We ran rev-vdW-DF2 on the band of the bend of SiH bonded to C and two Si (mixed with the C-Si stretch of SiH3 bonded to C; skeletal bend at C bonded to four Si; the higher in wavenumber of 2 such; one mode per cell) at the reacting site after the step SiH4(g) → SiH3* + H* (at the two atoms of one dimer (bare Si and bare C)) on clean Si(001)-(2×1) surface (2.4 nm² per periodic cell) (remark: not checked against measurements; the product may have lower forms) and found that its IR intensity per cell from the dynamic dipole normal to the surface is 22 km/mol.